{"formula": "O diffusion along the Σ5 (001) twist grain boundary in bcc Mo", "xc": "RPBE", "remark": "the same calculation in r2SCAN missed its lab check", "energy change on segregation from the lowest-energy site in bulk Mo (negative if energetically favourable) [eV]": -2.39}